- aluminum arsenide (AlAs) (F-43m), As_Al at the Al core of the 90° Shockley partial dislocation, Burgers vector 1/6⟨112⟩, line along ⟨110⟩, glide plane (111), core structure: glide set, with the double-period reconstruction, one defect per 16.1 Å of line: r2SCAN meta-GGA (remark: this method missed its lab check in Si) defect–dislocation binding energy for q = 0, positive for attraction 1.54 eV
- silicon carbide (SiC) (P63mc), Al_Si at the C core of the vacancy-type Frank partial, 4H polytype, Burgers vector 1/4[0001], line along ⟨11-20⟩, fault plane (0001), lowest core structure found, one defect per 12.3 Å of line: r2SCAN meta-GGA (remark: this method missed its lab check in Si) segregation energy to the dislocation with EF at VBM + 0.57 eV, sign chosen so that positive means attraction 1.45 eV, segregation energy to the dislocation with EF at VBM + 1.74 eV, sign chosen so that positive means attraction 0.81 eV
- aluminum nitride (AlN) (P63mc), nitrogen interstitial at an a-type edge dislocation threading along [0001], Burgers vector 1/3⟨11-20⟩, line along [0001], glide plane (1-100), core structure: 4 ring, one defect per 10.0 Å of line: HSE06 on r2SCAN geometries (remark: the same calculation in r2SCAN missed its lab check in Si; may include the metastable core's own relaxation) segregation energy to the dislocation with EF at VBM + 0.5 eV, sign chosen so that positive means attraction 5.55 eV, segregation energy to the dislocation with EF at VBM + 3.72 eV, sign chosen so that positive means attraction 5.33 eV
- cadmium telluride (CdTe) (F-43m), Na on Cd's site at the Cd core of the Frank partial of interstitial type, Burgers vector 1/3⟨111⟩, line along ⟨110⟩, fault plane (111), lowest core structure found, one defect per 18.5 Å of line: HSE06 on r2SCAN geometries (remark: the same calculation in r2SCAN missed its lab check in Si; the core shifts or is rebuilt, so it depends on the defects' spacing; includes the potential of a charged line, which depends on the cell) segregation energy to the dislocation with EF at VBM + 0.93 eV, sign chosen so that positive means attraction 1.39 eV, segregation energy to the dislocation with EF at VBM + 1.49 eV, sign chosen so that positive means attraction 0.81 eV
- indium phosphide (InP) (F-43m), P-site Se at the 90° In-core Shockley partial, Burgers vector 1/6⟨112⟩, line along ⟨110⟩, glide plane (111), core structure: glide set, with the double-period reconstruction, one defect per 16.7 Å of line: dielectric-dependent r2SCAN hybrid on r2SCAN geometries (remark: the same calculation in r2SCAN missed its lab check in Si; includes the potential of a charged line, which depends on the cell) defect–dislocation binding energy for q = +1, positive for attraction 0.53 eV
- zinc oxide (ZnO) (P63mc), Al replacing Zn at a screw-type threading dislocation with a c-type Burgers vector, Burgers vector [0001], line along [0001], lowest core structure found, one defect per 10.4 Å of line: r2SCAN meta-GGA (remark: this method missed its lab check in Si) segregation energy to the dislocation with EF at VBM + 0.1 eV, sign chosen so that positive means attraction 0.22 eV, segregation energy to the dislocation with EF at VBM + 1.17 eV, sign chosen so that positive means attraction 0.22 eV
- platinum (Pt) (Fm-3m), Ru solute substituting for Pt at the 60° dislocation with Burgers vector 1/2⟨110⟩, Burgers vector 1/2⟨110⟩, line along ⟨110⟩, glide plane (111), one defect per 8.3 Å of line: r2SCAN on PBEsol geometries (remark: this method missed its lab check in other metals; relaxed with another moment than this method's; only the best place tried, as it's hardly bound or is repelled) segregation energy to the dislocation, sign chosen so that positive means attraction -0.01 eV
- gallium phosphide (GaP) (F-43m), Ni_i at the P core of the Lomer edge dislocation, Burgers vector 1/2⟨110⟩, line along ⟨110⟩, glide plane (001), core structure: 5/7 ring, one defect per 15.4 Å of line: HSE06 on r2SCAN geometries (remark: the same calculation in r2SCAN missed its lab check in Si; the crystal between the cell's cores is strongly sheared) defect–dislocation binding energy for q = 0, positive for attraction 0.54 eV
- Si (Fd-3m), Ag on Si's site at the Frank partial of interstitial type, Burgers vector 1/3⟨111⟩, line along ⟨110⟩, fault plane (111), core structure: 5/7 ring, with every atom fourfold, one defect per 15.4 Å of line: dielectric-dependent r2SCAN hybrid on r2SCAN geometries (remark: the same calculation in r2SCAN missed its lab check) Eb to the dislocation (Eb > 0 attractive), EF at midgap, q_core = -1, q_bulk = 0 2.31 eV
- gallium nitride (GaN) (P63mc), interstitial O at the threading screw (c-type) dislocation, Burgers vector [0001], line along [0001], lowest core structure found, one defect per 10.4 Å of line: dielectric-dependent r2SCAN hybrid on r2SCAN geometries (remark: the same calculation in r2SCAN missed its lab check in Si; the core shifts or is rebuilt, so it depends on the defects' spacing) Eb to the dislocation (Eb > 0 attractive), EF at midgap, q_core = +2, q_bulk = 0 4.03 eV
- tantalum (Ta) (Im-3m), He interstitial at the 1/2⟨111⟩ screw dislocation, Burgers vector 1/2⟨111⟩, line along ⟨111⟩, one defect per 8.5 Å of line: DFT (PBEsol) (remark: the same calculation in r2SCAN missed its lab check) segregation energy to the dislocation, sign chosen so that positive means attraction 0.03 eV
- GaSb (F-43m), interstitial Zn at the Sb core of the 90° Shockley partial, Burgers vector 1/6⟨112⟩, line along ⟨110⟩, glide plane (111), core structure: glide set, with the double-period reconstruction, one defect per 17.3 Å of line: HSE06 on r2SCAN geometries (remark: the same calculation in r2SCAN missed its lab check in Si; the core shifts or is rebuilt, so it depends on the defects' spacing; includes the potential of a charged line, which depends on the cell; an electronic state is unsure) segregation energy to the dislocation with EF at VBM + 0.1 eV, sign chosen so that positive means attraction 0.65 eV, segregation energy to the dislocation with EF at VBM + 0.58 eV, sign chosen so that positive means attraction 1.45 eV
- germanium (Ge) (Fd-3m), Ag_Ge at the perfect screw dislocation, Burgers vector 1/2⟨110⟩, line along ⟨110⟩, core structure: glide set, reconstructed with a double period, one defect per 16.1 Å of line: r2SCAN meta-GGA (remark: this method missed its lab check in Si) segregation energy to the dislocation with EF at VBM + 0.05 eV, sign chosen so that positive means attraction 1.38 eV, segregation energy to the dislocation with EF at VBM + 0.15 eV, sign chosen so that positive means attraction 1.39 eV
- niobium (Nb) (Im-3m), substitutional Sc (Nb site) at the 1/2⟨111⟩ dislocation of screw character, Burgers vector 1/2⟨111⟩, line along ⟨111⟩, one defect per 8.5 Å of line: RPBE on PBEsol geometries (remark: the same calculation in r2SCAN missed its lab check in other metals) segregation energy to the dislocation, sign chosen so that positive means attraction 0.22 eV
- gallium arsenide (GaAs) (F-43m), Ni interstitial at the As core of the vacancy-type Frank partial, Burgers vector 1/3⟨111⟩, line along ⟨110⟩, fault plane (111), lowest core structure found, one defect per 16.0 Å of line: r2SCAN meta-GGA (remark: this method missed its lab check in Si; the clean core has a lower form, which was corrected for) defect–dislocation binding energy for q = 0, positive for attraction 1.11 eV
- aluminum phosphide (AlP) (F-43m), Al-site Zn at the 30° P-core Shockley partial, Burgers vector 1/6⟨112⟩, line along ⟨110⟩, glide plane (111), core structure: glide set, with its core atoms paired along the line, one defect per 15.5 Å of line: HSE06 on r2SCAN geometries (remark: the same calculation in r2SCAN missed its lab check in Si; includes the potential of a charged line, which depends on the cell) segregation energy to the dislocation with EF at VBM + 1.08 eV, sign chosen so that positive means attraction 0.46 eV, segregation energy to the dislocation with EF at VBM + 1.72 eV, sign chosen so that positive means attraction 0.46 eV
- silver (Ag) (Fm-3m), S interstitial at the 1/2⟨110⟩ edge dislocation, Burgers vector 1/2⟨110⟩, line along ⟨112⟩, glide plane (111), one defect per 9.9 Å of line: RPBE on PBEsol geometries (remark: the same calculation in r2SCAN missed its lab check) segregation energy to the dislocation, sign chosen so that positive means attraction 0.91 eV
- Ir (Fm-3m), V on Ir's site at the 1/2⟨110⟩ 60° dislocation, Burgers vector 1/2⟨110⟩, line along ⟨110⟩, glide plane (111), one defect per 8.1 Å of line: r2SCAN on PBEsol geometries (remark: this method missed its lab check in other metals) segregation energy to the dislocation, sign chosen so that positive means attraction 0.25 eV
- Rh (Fm-3m), Ar on Rh's site at the 1/2⟨110⟩ edge dislocation, Burgers vector 1/2⟨110⟩, line along ⟨112⟩, glide plane (111), one defect per 9.3 Å of line: RPBE on PBEsol geometries (remark: the same calculation in r2SCAN missed its lab check in other metals) segregation energy to the dislocation, sign chosen so that positive means attraction 1.43 eV
- cobalt (Co) (P63/mmc), rhodium solute on a cobalt site at an edge ⟨a⟩ dislocation on the basal plane, Burgers vector 1/3⟨11-20⟩, line along ⟨1-100⟩, glide plane (0001), one defect per 8.7 Å of line: r2SCAN on RPBE geometries (remark: this method missed its lab check in other metals; this method wrongly puts fcc cobalt below hcp) segregation energy to the dislocation, sign chosen so that positive means attraction 0.13 eV
- aluminum antimonide (AlSb) (F-43m), vacant Sb site at the Sb-core 30° Shockley partial dislocation, Burgers vector 1/6⟨112⟩, line along ⟨110⟩, glide plane (111), core structure: glide set, with its core atoms paired along the line, one defect per 17.5 Å of line: HSE06 on r2SCAN geometries (remark: the same calculation in r2SCAN missed its lab check in Si; includes the potential of a charged line, which depends on the cell) defect–dislocation binding energy for q = -1, positive for attraction 1.78 eV, defect–dislocation binding energy for q = +1, positive for attraction 1.16 eV